At the r2SCAN level, SrAl2Ga2S7 (P-1) shows a highest phonon frequency at q = 0 for the cell used in the calculation of 510.0 cm⁻¹ and a mixing enthalpy with respect to C2/c SrGa4S7 and C2/c SrAl4S7 of 1.996 meV atom⁻¹.

At the SevenNet-l3i5 (machine-learned potential) level, Gd3GaO (P-4m2) (constrained to the Gd3AlO lattice) shows a highest phonon frequency at q = 0 for the cell used in the calculation of 300.9 cm⁻¹.

According to HSE06, Cu2Ga2Se2TeS (C2) has a highest phonon frequency at q = 0 for the cell used in the calculation of 327.7 cm⁻¹ and a mixing enthalpy with respect to I212121 CuGaSeTe and I212121 CuGaSeS of 4.879 meV atom⁻¹.

At the PBEsol level, Na4BrCl3 (Amm2) shows a highest phonon frequency at q = 0 for the cell used in the calculation of 208.9 cm⁻¹.

At the HSE06 level, CsRbZn2I6 (Cm) shows a highest phonon frequency at q = 0 for the cell used in the calculation of 193.4 cm⁻¹ and a mixing enthalpy with respect to Cmc21 CsZnI3 and Cmc21 RbZnI3 of 0.193 meV atom⁻¹.

According to r2SCAN, Fe2Zn2OSe3 (C222) has a highest phonon frequency at q = 0 for the cell used in the calculation of 374.4 cm⁻¹ and a max. atomic spin moment ms of 3.281 μ_B.

According to optB88-vdW, AuLi2PSe4 (I-42m) has a highest phonon frequency at q = 0 for the cell used in the calculation of 399.4 cm⁻¹.

According to PET-OMat-S (machine-learned potential), W3Ta (R-3m) has a highest phonon frequency at q = 0 for the cell used in the calculation of 194.6 cm⁻¹.

According to r2SCAN+D4, Cs3KRb2Au3Cl3 (Cm) has a highest phonon frequency at q = 0 for the cell used in the calculation of 122.8 cm⁻¹ and a mixing enthalpy with respect to R3m CsRbAuCl and R3m CsKAuCl of 0.857 meV atom⁻¹.

According to HSE06, CsK2Bi (Immm) (remark: doubtful: the cells may differ in a second way, such as a distortion that only some of them made, so their differences needn't come from the stated change) has a highest phonon frequency at q = 0 for the cell used in the calculation of 120.7 cm⁻¹.

At the PET-OMat-S+D3(BJ) (machine-learned potential) level, AlIn3Se8 (Cm) shows a highest phonon frequency at q = 0 for the cell used in the calculation of 308.6 cm⁻¹.

According to r2SCAN, Cd3Hg2Se3Te2 (Cm) has a highest phonon frequency at q = 0 for the cell used in the calculation of 183.8 cm⁻¹.

According to GFN1-xTB (tight binding), Sn2Si3Ge3 (Pm) has a highest phonon frequency at q = 0 for the cell used in the calculation of 387.1 cm⁻¹ and a mixing enthalpy with respect to R3m SnGe3 and R3m SnSi3 of -58.58 meV atom⁻¹.

At the r2SCAN level, In2Ga2As2PSb (Cmm2) shows a highest phonon frequency at q = 0 for the cell used in the calculation of 306.9 cm⁻¹ and a mixing enthalpy with respect to Cmm2 In2Ga2P3Sb and Cmm2 In2Ga2As3Sb of 2.432 meV atom⁻¹.

At the r2SCAN level, MgTe (magnesium telluride) (Fm-3m) shows a highest phonon frequency at q = 0 for the cell used in the calculation of 145.1 cm⁻¹.

At the r2SCAN+D3(BJ)-ATM level, BaZnCdO3 (Imm2) shows a highest phonon frequency at q = 0 for the cell used in the calculation of 557.6 cm⁻¹ and a mixing enthalpy with respect to Immm BaZn2O3 and Immm BaCd2O3 of 25.44 meV atom⁻¹.

According to r2SCAN, SnPb4S2Se3 (Imm2) has a highest phonon frequency at q = 0 for the cell used in the calculation of 199.6 cm⁻¹.

At the SevenNet-0 (machine-learned potential) level, Hf2O (Pnnm) shows a highest phonon frequency at q = 0 for the cell used in the calculation of 333.7 cm⁻¹.

At the PET-MAD-S 1.6 (machine-learned potential) level, TiZn2Ge (C2/m) shows a highest phonon frequency at q = 0 for the cell used in the calculation of 278.4 cm⁻¹.

According to PET-OMat-S (machine-learned potential), ScRhS (F-43m) has a highest phonon frequency at q = 0 for the cell used in the calculation of 276.6 cm⁻¹.

At the PET-OMAD-S (machine-learned potential) level, MgCd2STe2 (C2) shows a highest phonon frequency at q = 0 for the cell used in the calculation of 288.2 cm⁻¹.

According to r2SCAN, MnO (manganese monoxide) (Cmc21) has a highest phonon frequency at q = 0 for the cell used in the calculation of 498.0 cm⁻¹ and a max. atomic spin moment ms of 4.079 μ_B. Measurements on MnO (Fm-3m) find an ordered moment of 4.79 μB (for Mn).

At the r2SCAN level, Ca3Ta2O8 (R-3m) shows a highest phonon frequency at q = 0 for the cell used in the calculation of 923.0 cm⁻¹.

At the r2SCAN level, Cd3S2Te (Cmc21) shows a highest phonon frequency at q = 0 for the cell used in the calculation of 279.1 cm⁻¹.

According to rVV10, HfZr2Se5S (Cm) has a highest phonon frequency at q = 0 for the cell used in the calculation of 280.0 cm⁻¹ and a mixing enthalpy with respect to P-31m HfZr2Se6 and P-31m HfZr2S6 of 1.133 meV atom⁻¹.

According to SevenNet-l3i5 (machine-learned potential), Li3SbS4 (lithium tetrathioantimonate) (I-42m) has a highest phonon frequency at q = 0 for the cell used in the calculation of 380.0 cm⁻¹.

At the SG4 level, Cs2Na3LiAsP (Pm) shows a highest phonon frequency at q = 0 for the cell used in the calculation of 292.9 cm⁻¹ and a mixing enthalpy with respect to Pm Cs2Na3LiAs2 and Pm Cs2Na3LiP2 of 2.567 meV atom⁻¹.

According to MACE-MPA-0 (machine-learned potential), Mn2FeNi (Pmm2) has a highest phonon frequency at q = 0 for the cell used in the calculation of 245.8 cm⁻¹ and a mixing enthalpy with respect to Pmmn MnFe and Pmmn MnNi of 11.93 meV atom⁻¹.

According to MACE-MPA-0 (machine-learned potential), Ti2PbO2 (I4/mmm) has a highest phonon frequency at q = 0 for the cell used in the calculation of 485.5 cm⁻¹.

According to LDA, AlSeCl (P-1) has a highest phonon frequency at q = 0 for the cell used in the calculation of 544.2 cm⁻¹.

At the rVV10 level, MoWO4Cl4 (Pm) shows a highest phonon frequency at q = 0 for the cell used in the calculation of 941.8 cm⁻¹ and a mixing enthalpy with respect to Pmc21 WO2Cl2 and Pmc21 MoO2Cl2 of 2.138 meV atom⁻¹.

According to r2SCAN+D3(BJ), BiSBr (bismuth sulfide bromide) (P-1) has a highest phonon frequency at q = 0 for the cell used in the calculation of 289.8 cm⁻¹.